| Crystal | Space group | Theory | Remark | Result |
|---|---|---|---|---|
| cubic ruthenium ditelluride (111)/hexagonal tungsten diselenide (0001) stack | - | r²SCAN+rVV10 with HSE06 band edges | - | VBM of RuTe2 relative to WSe2 -0.691 eV; CBM of RuTe2 relative to WSe2 -1.41 eV |
| P-6m2 WC(10-10) on P-4m2 InGaSb2(001) [zincblende (100)] | - | r²SCAN+rVV10 with HSE06 band edges | this method failed a lab check: a barrier's change between two metals on one substrate | n-type Schottky barrier height 0.199 eV; p-type Schottky barrier height -0.0862 eV |
| monolayer platinum diselenide stacked on monolayer bismuth selenide | - | r²SCAN+rVV10 with HSE06 band edges | - | CBM of PtSe2 relative to Bi2Se3 1.26 eV |
| cubic gold(110) grown on rhombohedral KTbS2(10-14) | - | r²SCAN+rVV10 | - | minimum interfacial distance 2.44 Å; interfacial dipole shift 1.73 eV |
| monolayer hafnium diselenide stacked on monolayer PtSeTe | - | r²SCAN+rVV10 with HSE06 band edges | unreliable, as it has next to no gap; this method failed a lab check: barrier for holes | VBM of PtSeTe relative to HfSe2 0.933 eV |
| Au(111) on La2O3(0001) (A-type sesquioxide structure) | - | r²SCAN+rVV10 | - | equilibrium interfacial distance d_0 2.42 Å |
| tetragonal Ta2Ni(101) grown on orthorhombic ditungsten carbide (010) | - | r²SCAN+rVV10 | - | W_sep 5.67 J/m^2; minimum interfacial distance 1.99 Å; Φ(Ta2Ni) − Φ(W2C) -0.352 eV |
| cubic strontium titanate (110)/orthorhombic ScAlN2(010) [wurtzite (10-10)] stack, lattice match 2 | - | r²SCAN+rVV10 with HSE06 band edges | - | VBM of SrTiO3 relative to ScAlN2 -2.13 eV; CBM of SrTiO3 relative to ScAlN2 -3.01 eV |
| hexagonal tantalum disilicide (0001) grown on titanium disilicide (001) (Fddd) | - | r²SCAN+rVV10 | - | W_sep 5.01 J/m^2; minimum interfacial distance 2.51 Å; Φ(TaSi2) − Φ(TiSi2) 0.602 eV |
| In0.375Ga0.625As0.6875Sb0.3125/In0.125Al0.875Sb on InAs(001) | - | HSE06 + spin-orbit coupling | - | CBM of In0.125Al0.875Sb relative to In0.375Ga0.625As0.6875Sb0.3125 1.09 eV; VBM of In0.375Ga0.625As0.6875Sb0.3125 relative to In0.125Al0.875Sb 0.0403 eV; computed energy gap of In0.375Ga0.625As0.6875Sb0.3125 0.188 eV; computed energy gap of In0.125Al0.875Sb 1.32 eV |
| cubic PaAs(100) grown on cubic actinium(100) | - | r²SCAN+rVV10 | - | W_sep 1.46 J/m^2; minimum interfacial distance 3.26 Å; Φ(PaAs) − Φ(Ac) 0.693 eV |
| monolayer WSSe stacked on monolayer In2Se3-tet | - | r²SCAN+rVV10 with HSE06 band edges | - | CBM of WSSe relative to In2Se3-tet 0.645 eV |
| monoclinic Pt5Se4(001) grown on cubic silver oxide (110) | - | r²SCAN+rVV10 | this method failed a lab check: work of separation | W_sep 1.20 J/m^2 |
| CuAl2-type iron distannide | - | r²SCAN | - | calculated density 8.45 g/cc; E_hull (compound itself excluded from the hull) 124 meV per atom; atomization energy per atom 3.60 eV atom⁻¹; N(E_F) 0.18 per eV per atom |
| Fm-3m PbTe(100) on P42/mnm ZnSb2O6(100) | - | r²SCAN+rVV10 | - | W_sep 0.732 J/m^2; minimum interfacial distance 2.35 Å; interfacial dipole shift -1.50 eV |
| hafnium disulfide monolayer on a titanium nitride (100) electrode | - | r²SCAN+rVV10 | - | unrelaxed work of adhesion 0.944 J/m^2; monolayer–substrate separation 2.79 Å; contact work function 2.88 eV; shift of the vacuum level caused by the 2D overlayer 2.15 eV |
| P42/nmc HfO2(101) on P63/mmc MoTe2(0001) | - | r²SCAN+rVV10 with HSE06 band edges | - | VBM of HfO2 relative to MoTe2 -2.74 eV; CBM of HfO2 relative to MoTe2 2.36 eV |
| cubic niobium carbide (100) grown on orthorhombic beryllium aluminate (100), lattice match 2 | - | r²SCAN+rVV10 | - | minimum interfacial distance 2.08 Å; interfacial dipole shift -0.291 eV |
| P63mc PbI2(0001) on Cmcm TlI(010) | - | r²SCAN+rVV10 with HSE06 band edges | - | VBM of PbI2 relative to TlI -1.21 eV; CBM of PbI2 relative to TlI -1.26 eV |
| Cu alloyed with Pd (T = 500 K) | - | r²SCAN | - | free energy of grain boundary segregation -0.194 eV; ΔE_seg (deepest site) -0.374 eV; misfit volume ΔV 4.03 Å^3 |
| BaMg5Sb4 | P-3m1 | r²SCAN | - | heat of formation -0.7 eV atom⁻¹ |
| cubic indium monotelluride (111) grown on monoclinic gadolinium tantalate (001) | - | r²SCAN+rVV10 | - | minimum interfacial distance 2.37 Å; interfacial dipole shift -0.101 eV |
| hexagonal tungsten carbide (10-10) grown on rhombohedral KYS2(0001) | - | r²SCAN+rVV10 | - | minimum interfacial distance 2.96 Å; interfacial dipole shift 3.29 eV |
| hexagonal yttrium disilicide (11-20)/cubic aluminum arsenide (110) Schottky contact | - | r²SCAN+rVV10 with HSE06 band edges | this method failed a lab check: a barrier's change between two metals on one substrate | n-type Schottky barrier height 0.722 eV; p-type Schottky barrier height 1.26 eV |